Relaxed structures from a DFT study of Sb on Al's site in LaAlO3 (R-3c)

They can include metastable forms and reference structures, such as a clean host or a free molecule. Learned potentials proposed many of the starting structures, and made any amorphous part.

A periodic cell (Al31La32O96Sb), relaxed in HSE06:
160
Lattice="0 0 -13.1112 0 -12.3987 4.3704 -10.7376 6.1994 4.3704" pbc="T T T"
La -0.003 -3.075 -12.01
Al -2.645 -1.565 -10.902
O -1.147 -2.141 -9.875
La -2.646 -4.695 -9.82
O -0.171 -4.672 -9.809
O -2.841 -0.005 -9.819
La -5.281 0.078 -9.825
O -6.606 2.249 -9.813
O -3.682 -2.568 -9.697
Al -0.007 -12.387 -8.738
Al -5.26 -3.129 -8.733
Al -2.683 1.548 -8.741
Al -8.082 1.659 -8.733
O -1.42 -8.696 -7.678
O -2.473 -6.206 -7.657
O -1.444 -3.708 -7.651
O -6.816 0.564 -7.731
O -1.423 0.632 -7.655
O -4.12 0.921 -7.655
O -9.489 5.253 -7.65
O -4.098 -8.357 -7.622
O -4.142 -4.08 -7.584
O -5.156 -1.575 -7.616
La -2.661 -1.559 -7.639
O -9.48 0.973 -7.616
O -7.818 3.103 -7.585
La -8.053 -1.55 -7.517
Al -5.364 -9.278 -6.551
Al -0.001 -9.298 -6.559
Al -5.373 -0.008 -6.573
Al -2.68 -4.659 -6.543
Al -0.033 -0.026 -6.531
O -1.27 -10.225 -5.482
O -3.939 -9.938 -5.468
La -2.689 -7.758 -5.468
O -5.523 -7.728 -5.456
O -0.205 -7.73 -5.506
O -6.596 -5.249 -5.505
O -1.234 -5.249 -5.461
O -8.21 -3.09 -5.473
La -5.357 -3.095 -5.465
O -1.281 -1.036 -5.504
O -6.64 -0.916 -5.473
O -9.308 -0.643 -5.474
La -8.063 1.558 -5.465
O -5.578 1.561 -5.504
La -8.033 -7.693 -5.45
O -9.29 -5.562 -5.438
O -3.899 -5.613 -5.445
O -2.898 -3.127 -5.436
O -3.96 -0.615 -5.439
La -2.743 1.539 -5.45
O -9.265 3.702 -5.436
Al -5.356 -6.186 -4.375
Al -0.017 -6.196 -4.376
Al -2.69 -1.562 -4.367
Al -8.053 -1.55 -4.352
Al -10.724 3.1 -4.367
Al -5.387 3.104 -4.375
La -0.073 -9.357 -3.291
La -5.36 -9.281 -3.279
O -2.55 -9.299 -3.29
O -4.136 -7.119 -3.251
O -6.811 -6.787 -3.286
O -1.453 -6.821 -3.287
O -10.544 -4.655 -3.261
La -8.052 -4.638 -3.274
O -5.182 -4.63 -3.309
La -2.69 -4.642 -3.285
O -6.795 -2.462 -3.276
O -1.437 -2.489 -3.277
O -9.473 -2.183 -3.277
O -4.119 -2.153 -3.261
La -10.728 -0.007 -3.274
O -7.892 -0.003 -3.277
La -5.379 -0.004 -3.274
O -2.49 0.005 -3.281
La -0.02 -0.015 -3.269
O -4.139 2.145 -3.285
O -9.498 2.16 -3.26
O -6.822 2.478 -3.309
La -8.057 4.641 -3.285
O -10.548 4.65 -3.278
Al -2.705 -7.755 -2.181
Al -8.047 -7.741 -2.173
Al -5.369 -3.101 -2.188
Al -0.006 -3.057 -2.161
Al -8.051 1.551 -2.188
Al -2.694 1.551 -2.173
O -3.967 -8.669 -1.085
O -1.327 -8.396 -1.074
O -6.611 -8.32 -1.076
La -10.735 -6.194 -1.091
O -8.258 -6.194 -1.09
La -5.359 -6.199 -1.098
O -2.845 -6.192 -1.097
La -0.111 -6.162 -1.084
O -6.625 -4.063 -1.135
O -1.259 -4.008 -1.078
O -9.315 -3.709 -1.069
O -3.931 -3.738 -1.112
O -5.552 -1.563 -1.068
La -8.053 -1.55 -1.095
La -2.69 -1.55 -1.091
O -0.256 -1.472 -1.133
O -9.292 0.623 -1.068
O -3.928 0.594 -1.09
O -6.59 0.943 -1.136
La -10.734 3.095 -1.091
O -8.219 3.113 -1.111
O -0.383 -11.026 -0.956
Al -0.08 -9.379 0.008
Al -8.047 -4.666 -0.006
Al -2.683 -4.647 0
Al -5.357 0.013 -0.006
Al -8.056 4.649 0
O -7.774 -3.114 1.038
O -9.549 -1.01 1.039
O -6.838 -0.525 1.038
O -5.189 -7.771 1.119
La -2.704 -7.751 1.092
O -6.789 -5.596 1.084
O -1.422 -5.577 1.086
O -9.482 -5.264 1.141
O -4.094 -5.307 1.081
La -5.282 -3.134 1.079
O -2.521 -3.098 1.085
O -4.123 -0.93 1.142
O -1.438 -0.61 1.093
O -10.556 1.545 1.141
La -8.067 1.642 1.079
O -5.182 1.569 1.084
O -6.779 3.758 1.082
O -9.479 4.016 1.085
O -1.463 -9.871 1.155
Al -5.353 -6.214 2.19
Sb -8.053 -1.55 2.364
O -9.584 -2.931 3.092
O -6.094 -2.187 3.091
O -8.481 0.466 3.091
O -1.247 -7.161 3.236
O -1.258 -11.425 3.303
La -5.374 -9.291 3.273
O -2.911 -9.315 3.295
La -0.002 -9.312 3.276
O -6.636 -7.118 3.274
O -3.93 -6.851 3.284
O -9.321 -6.836 3.291
La -8.03 -4.765 3.287
O -5.486 -4.701 3.298
O -9.356 2.745 3.414
Al -2.679 -7.767 4.365
O -6.841 -3.678 5.379
O -10.502 -1.535 5.379
La -2.675 -10.848 5.456
O -7.881 -6.191 5.456
La -5.357 -6.216 5.462
O -9.525 -4.046 5.497
Al -8.058 -4.641 6.538
Al -10.728 0 6.538

A periodic cell (Al31La32O96Sb, charge +2), relaxed in HSE06:
160
Lattice="0 0 -13.1112 0 -12.3987 4.3704 -10.7376 6.1994 4.3704" pbc="T T T"
O -1.23 -2.177 -9.856
La -2.697 -4.657 -9.816
O -0.19 -4.661 -9.815
O -3.928 -2.474 -9.821
O -2.831 0.002 -9.832
La -0.118 0.045 -9.798
Al -0.032 -3.121 -8.714
Al -2.684 1.55 -8.741
O -1.422 -8.682 -7.659
O -2.491 -6.197 -7.652
O -6.798 0.605 -7.664
O -1.422 0.631 -7.655
O -4.103 0.906 -7.653
O -7.783 3.084 -7.668
O -9.546 5.2 -7.663
O -4.111 -8.363 -7.633
La -0.004 -6.208 -7.637
O -4.125 -4.041 -7.647
O -1.452 -3.703 -7.643
O -5.191 -1.562 -7.632
La -2.702 -1.55 -7.634
O -9.469 0.947 -7.628
Al 0 -9.295 -6.554
Al -8.05 -4.65 -6.556
Al -2.684 -4.649 -6.556
Al -5.369 -0.004 -6.558
Sb -8.053 4.649 -6.556
O -1.266 -10.205 -5.458
O -3.947 -9.93 -5.456
La -2.667 -7.749 -5.478
O -0.178 -7.737 -5.479
O -3.917 -5.596 -5.469
O -6.601 -5.265 -5.482
O -1.244 -5.258 -5.464
O -8.217 -3.105 -5.453
La -5.365 -3.091 -5.475
O -2.878 -3.102 -5.46
La -0.008 -3.104 -5.455
O -6.639 -0.905 -5.463
O -1.257 -0.936 -5.479
O -9.32 -0.646 -5.46
O -3.946 -0.617 -5.453
O -5.553 1.571 -5.482
O -5.561 -7.757 -5.439
O -9.292 -5.589 -5.44
La -8.033 1.424 -5.428
La -2.671 1.543 -5.446
O -9.274 3.631 -5.446
Al -5.337 -6.178 -4.398
Al 0.001 -6.199 -4.371
Al -2.684 -1.55 -4.371
Al -8.053 -1.55 -4.371
La -5.25 -9.344 -3.314
O -2.538 -9.301 -3.28
La -0.006 -9.291 -3.267
O -4.139 -7.122 -3.256
O -1.441 -6.825 -3.29
O -6.833 -6.73 -3.295
O -10.553 -4.671 -3.259
O -5.178 -4.638 -3.296
La -2.672 -4.642 -3.295
La -8.073 -4.524 -3.313
O -6.786 -2.454 -3.281
O -1.424 -2.487 -3.291
O -9.467 -2.195 -3.278
O -4.105 -2.162 -3.261
O -7.889 0.005 -3.288
La -5.36 -0.015 -3.264
O -2.491 0 -3.28
La -0.008 0.005 -3.286
O -4.12 2.146 -3.271
O -9.506 2.165 -3.259
O -6.814 2.49 -3.301
O -10.545 4.657 -3.302
La -8.053 4.65 -3.163
Al -2.681 -7.751 -2.183
Al -5.366 -3.098 -2.187
Al -0.001 -3.097 -2.186
Al -8.056 1.55 -2.185
Al -2.684 1.55 -2.185
O -0.181 -10.861 -1.077
O -3.921 -8.685 -1.076
O -1.24 -8.377 -1.112
O -6.56 -8.3 -1.078
O -8.323 -6.184 -1.073
O -2.834 -6.201 -1.086
La -0.008 -6.215 -1.107
La -5.27 -6.12 -1.057
O -6.637 -4.047 -1.113
O -1.256 -4.017 -1.084
O -9.308 -3.705 -1.078
O -3.95 -3.749 -1.095
O -5.545 -1.562 -1.079
La -2.694 -1.551 -1.104
La -8.053 -1.535 -1.075
O -0.193 -1.537 -1.109
O -9.294 0.622 -1.078
O -3.928 0.606 -1.091
O -6.614 0.927 -1.11
O -8.223 3.105 -1.095
La -5.361 3.094 -1.085
Al -5.334 -9.316 0.027
Al 0 -9.3 0
Al -8.056 -4.611 0.027
Al -2.684 -4.65 0
Al -5.369 0.001 0
Al -0.034 0.017 -0.027
Al -8.053 4.649 0
O -1.441 -9.906 1.09
O -5.176 -7.763 1.108
La -2.674 -7.748 1.104
O -6.802 -5.594 1.071
O -1.419 -5.55 1.094
O -4.113 -5.283 1.084
O -9.48 -5.248 1.11
La -0.099 -3.179 1.057
O -7.852 -3.089 1.097
La -5.36 -3.084 1.107
O -2.535 -3.098 1.086
O -9.492 -0.942 1.092
O -4.128 -0.922 1.112
O -6.808 -0.606 1.091
O -1.448 -0.614 1.075
O -10.558 1.544 1.107
La -8.054 1.541 1.084
O -5.188 1.562 1.076
La -2.697 1.557 1.075
O -6.802 3.731 1.097
O -9.476 4.026 1.096
Al -10.736 -6.197 2.185
Al -5.367 -6.202 2.185
Al -0.003 -6.201 2.187
Al -8.053 -1.55 2.185
Al -2.687 -1.548 2.183
Al -5.37 3.097 2.185
La -8.053 4.649 3.162
O -1.249 -11.445 3.27
O -2.877 -9.299 3.28
La -0.009 -9.284 3.263
O -6.63 -7.126 3.274
O -1.264 -7.137 3.26
O -9.305 -6.831 3.273
O -3.944 -6.812 3.291
La -8.052 -4.641 3.286
O -5.549 -4.644 3.263
O -9.298 -2.494 3.278
O -6.614 -2.157 3.278
O -8.254 -0.011 3.273
La -5.363 -0.008 3.266
O -6.626 2.148 3.26
O -9.304 2.494 3.299
Al -8.05 1.511 4.343
Al -2.685 -7.749 4.37
Al -5.37 -3.1 4.37
O -6.812 -3.722 5.448
La -8.053 -1.564 5.445
O -10.561 -1.538 5.449
O -7.883 -6.204 5.465
La -5.361 -6.195 5.455
O -9.492 -4.027 5.48

A periodic cell (Al31La32O96Sb, charge +2), relaxed in HSE06:
160
Lattice="0 0 -13.1112 0 -12.3987 4.3704 -10.7376 6.1994 4.3704" pbc="T T T"
La -0.006 -3.092 -12.008
Al -2.681 -1.552 -10.925
O -1.24 -2.177 -9.853
La -0.008 -9.303 -9.826
La -2.671 -4.657 -9.817
O -0.18 -4.661 -9.819
O -3.921 -2.485 -9.816
O -2.833 -0.001 -9.829
La -0.008 -0.016 -9.849
La -5.27 0.079 -9.799
Al -5.334 -3.117 -8.714
Al 0 -3.101 -8.741
Al -2.684 1.55 -8.741
Al -8.055 1.588 -8.714
O -1.425 -8.687 -7.661
La -0.007 -6.195 -7.657
O -1.441 -3.707 -7.652
O -6.803 0.604 -7.669
O -4.113 0.916 -7.658
O -4.106 -8.363 -7.633
La -5.36 -6.215 -7.634
O -2.492 -6.2 -7.65
O -4.12 -4.054 -7.641
O -5.176 -1.565 -7.632
La -2.674 -1.549 -7.637
O -1.419 0.649 -7.647
O -9.481 0.95 -7.633
O -7.852 3.109 -7.643
O -9.493 5.256 -7.649
La -8.053 -1.55 -7.534
Al -0.001 -9.297 -6.556
Al -2.684 -4.65 -6.556
Al -10.736 0.002 -6.556
Al -5.367 -0.003 -6.556
Al -0.003 -0.002 -6.554
Al -8.053 4.649 -6.556
O -1.255 -10.215 -5.454
O -3.949 -9.948 -5.465
O -5.545 -7.76 -5.451
La -2.694 -7.751 -5.475
O -0.192 -7.735 -5.48
O -3.927 -5.592 -5.46
O -6.613 -5.272 -5.481
O -1.248 -5.245 -5.471
O -8.222 -3.094 -5.467
La -5.361 -3.105 -5.455
O -2.877 -3.099 -5.463
La -0.008 -3.085 -5.478
O -6.629 -0.926 -5.465
O -1.263 -0.937 -5.48
O -9.304 -0.63 -5.468
O -3.944 -0.613 -5.451
La -8.052 1.558 -5.455
O -5.548 1.556 -5.479
O -9.298 3.706 -5.462
La -8.053 -7.735 -5.446
O -9.294 -5.577 -5.447
La -2.696 1.542 -5.446
Al -5.368 -6.199 -4.371
Al -0.034 -6.183 -4.398
Al -8.053 -1.55 -4.371
Al -2.685 -1.55 -4.371
Al -5.369 3.099 -4.371
La -0.099 -9.379 -3.314
La -5.36 -9.284 -3.264
O -2.535 -9.299 -3.284
O -4.128 -7.123 -3.259
O -6.808 -6.806 -3.28
O -1.448 -6.814 -3.297
O -10.558 -4.657 -3.263
La -8.054 -4.659 -3.287
O -5.188 -4.639 -3.293
La -2.697 -4.643 -3.296
O -6.802 -2.47 -3.273
O -1.423 -2.484 -3.289
O -9.477 -2.174 -3.276
O -4.112 -2.165 -3.264
O -7.884 -0.006 -3.275
La -5.361 0.004 -3.287
O -2.491 0.001 -3.281
La -0.004 -0.01 -3.267
O -9.493 2.172 -3.261
O -4.125 2.157 -3.277
O -6.812 2.476 -3.294
La -8.053 4.634 -3.296
O -10.561 4.66 -3.291
Al -2.687 -7.748 -2.188
Al -5.37 -3.102 -2.186
Al 0 -3.096 -2.184
Al -8.05 1.549 -2.186
Al -2.684 1.55 -2.186
La -8.053 -1.55 -1.208
O -0.189 -10.86 -1.076
O -3.927 -8.673 -1.08
O -6.613 -8.356 -1.093
O -1.229 -8.375 -1.115
O -8.254 -6.21 -1.099
La -5.362 -6.208 -1.105
O -2.83 -6.197 -1.093
La -0.118 -6.154 -1.057
O -6.625 -4.051 -1.109
O -1.265 -4.005 -1.087
O -9.303 -3.705 -1.072
O -3.946 -3.731 -1.086
O -5.561 -1.557 -1.07
La -2.666 -1.55 -1.108
O -0.177 -1.537 -1.111
O -9.291 0.61 -1.069
O -3.916 0.604 -1.098
O -6.6 0.935 -1.112
O -8.216 3.095 -1.085
Al -0.032 -9.321 0.027
Al -8.05 -4.688 -0.028
Al -2.684 -4.65 -0.001
Al -5.336 0.021 -0.028
Al -8.053 4.649 -0.001
O -1.453 -9.904 1.096
O -5.191 -7.763 1.109
La -2.702 -7.749 1.107
O -6.799 -5.595 1.077
O -1.422 -5.569 1.085
O -9.47 -5.253 1.111
O -4.103 -5.295 1.086
O -7.784 -3.117 1.074
La -5.251 -3.146 1.056
O -2.538 -3.103 1.092
O -9.547 -1 1.077
O -4.14 -0.924 1.114
O -1.441 -0.627 1.078
O -6.833 -0.533 1.073
O -10.553 1.528 1.112
O -5.179 1.56 1.075
La -8.073 1.675 1.057
O -6.787 3.744 1.089
O -9.468 4.003 1.091
Al -5.369 -6.203 2.183
Sb -8.053 -1.55 2.185
O -1.243 -11.457 3.276
La -5.364 -9.29 3.266
O -2.877 -9.301 3.28
O -6.638 -7.104 3.279
O -1.256 -7.135 3.263
O -9.319 -6.845 3.28
O -3.946 -6.816 3.288
La -8.033 -4.775 3.313
O -5.553 -4.628 3.257
O -9.273 -2.568 3.297
O -6.559 -2.1 3.292
O -8.322 0.016 3.295
O -6.636 2.153 3.258
O -9.307 2.495 3.292
Al -2.683 -7.75 4.37
Al -10.736 6.199 4.37
La -2.672 -10.841 5.445
O -6.815 -3.711 5.438
O -10.545 -1.543 5.44
O -7.89 -6.196 5.454
O -9.506 -4.036 5.482
Al -5.365 -9.298 6.553
Al -8.056 -4.65 6.555

A periodic cell (Al31La32O96Sb, charge +1, net moment 1 μB), relaxed in HSE06:
160
Lattice="0 0 -13.1112 0 -12.3987 4.3704 -10.7376 6.1994 4.3704" pbc="T T T"
La -0.009 -3.09 -12.007
Al 0.001 -6.193 -10.921
Al -2.673 -1.553 -10.922
O -1.221 -2.167 -9.859
La -0.002 -9.299 -9.827
La -2.67 -4.662 -9.815
O -0.196 -4.666 -9.801
O -3.874 -2.503 -9.797
O -2.836 0.001 -9.829
La -0.01 -0.009 -9.845
La -5.28 0.075 -9.81
Al -5.32 -3.117 -8.706
Al 0 -3.101 -8.74
Al -2.684 1.55 -8.741
Al -8.062 1.6 -8.706
O -1.427 -8.702 -7.679
O -2.475 -6.199 -7.65
La -0.001 -6.197 -7.653
O -6.794 0.6 -7.665
O -1.422 0.641 -7.651
O -4.111 0.916 -7.655
O -4.103 -8.34 -7.623
La -5.366 -6.213 -7.636
O -4.125 -4.073 -7.639
O -1.448 -3.696 -7.649
O -5.143 -1.577 -7.589
La -8.053 -1.55 -7.557
La -2.672 -1.547 -7.636
O -9.484 0.985 -7.588
O -7.832 3.114 -7.64
O -9.497 5.244 -7.649
Al -5.36 -9.291 -6.559
Al -0.005 -9.295 -6.56
Al -2.684 -4.65 -6.555
Al -5.364 -0.004 -6.551
Al -0.008 -0.008 -6.551
Al -8.053 4.649 -6.555
O -1.257 -10.215 -5.455
O -3.947 -9.94 -5.46
La -2.697 -7.753 -5.475
O -0.226 -7.722 -5.522
O -3.92 -5.604 -5.461
O -6.609 -5.271 -5.482
O -1.243 -5.227 -5.472
O -8.22 -3.095 -5.463
La -5.367 -3.102 -5.457
O -2.893 -3.101 -5.461
La -0.002 -3.087 -5.474
O -1.266 -0.959 -5.488
O -6.632 -0.923 -5.464
O -9.307 -0.633 -5.464
La -8.052 1.552 -5.457
O -5.552 1.56 -5.481
O -9.29 3.693 -5.461
O -5.55 -7.757 -5.449
La -8.05 -7.731 -5.444
O -9.283 -5.587 -5.432
O -3.942 -0.598 -5.432
La -2.702 1.543 -5.444
Al -10.736 -6.199 -4.369
Al -5.369 -6.198 -4.371
Al -0.048 -6.182 -4.405
Al -8.053 -1.55 -4.37
Al -2.686 -1.549 -4.369
Al -5.37 3.099 -4.371
La -0.088 -9.375 -3.301
La -5.358 -9.29 -3.266
O -2.532 -9.3 -3.281
O -4.148 -7.132 -3.252
O -6.816 -6.793 -3.279
O -1.494 -6.797 -3.313
O -10.554 -4.661 -3.259
La -8.054 -4.652 -3.283
O -5.172 -4.634 -3.309
La -2.699 -4.638 -3.296
O -6.799 -2.467 -3.276
O -1.426 -2.485 -3.291
O -9.474 -2.177 -3.276
O -4.109 -2.16 -3.258
O -7.886 -0.005 -3.277
La -5.366 0 -3.283
O -2.476 0.002 -3.28
La -0.003 -0.013 -3.266
O -4.131 2.143 -3.279
O -9.497 2.171 -3.258
O -6.823 2.487 -3.309
La -8.056 4.631 -3.296
O -10.556 4.657 -3.292
Al -2.695 -7.746 -2.189
Al -5.369 -3.106 -2.189
Al -0.003 -3.089 -2.181
Al -2.684 1.55 -2.185
Al -8.047 1.552 -2.189
O -6.622 -4.085 -1.153
La -8.053 -1.55 -1.183
O -6.574 0.956 -1.153
O -0.229 -10.892 -1.056
O -3.929 -8.678 -1.079
O -1.241 -8.371 -1.116
O -6.609 -8.344 -1.091
O -8.274 -6.214 -1.101
La -5.36 -6.209 -1.104
O -2.84 -6.198 -1.089
La -0.11 -6.161 -1.069
O -1.267 -4.008 -1.089
O -9.312 -3.7 -1.075
O -3.947 -3.732 -1.085
O -5.562 -1.566 -1.074
La -2.671 -1.555 -1.104
O -0.197 -1.525 -1.117
O -9.285 0.614 -1.075
O -3.904 0.59 -1.101
O -8.217 3.096 -1.084
Al -0.039 -9.332 0.035
Al -8.044 -4.7 -0.034
Al -2.684 -4.65 0
Al -5.329 0.033 -0.034
Al -8.053 4.649 0
O -7.735 -3.204 1.024
O -9.646 -0.997 1.026
O -6.778 -0.447 1.025
O -1.465 -9.889 1.102
O -5.171 -7.775 1.117
La -2.697 -7.745 1.105
O -6.789 -5.644 1.057
O -1.422 -5.568 1.086
O -9.478 -5.26 1.117
O -4.101 -5.292 1.09
La -5.259 -3.139 1.069
O -2.528 -3.101 1.089
O -4.128 -0.929 1.117
O -1.439 -0.622 1.079
O -10.554 1.54 1.116
O -5.139 1.593 1.056
La -8.074 1.664 1.07
O -6.788 3.744 1.09
O -9.472 4.011 1.09
Al -5.366 -6.211 2.181
Sb -8.053 -1.55 2.186
O -1.238 -11.443 3.279
La -5.365 -9.287 3.266
O -2.892 -9.302 3.28
O -6.634 -7.111 3.281
O -1.26 -7.14 3.259
O -9.318 -6.844 3.281
O -3.942 -6.814 3.291
La -8.032 -4.764 3.301
O -5.552 -4.64 3.255
O -9.327 -2.653 3.346
O -6.46 -2.103 3.345
O -8.371 0.105 3.347
O -6.628 2.159 3.254
O -9.317 2.544 3.313
Al -2.683 -7.75 4.37
La -2.667 -10.843 5.445
O -6.821 -3.714 5.445
O -10.544 -1.534 5.445
O -7.889 -6.196 5.455
O -9.533 -4.056 5.524
Al -8.059 -4.652 6.56
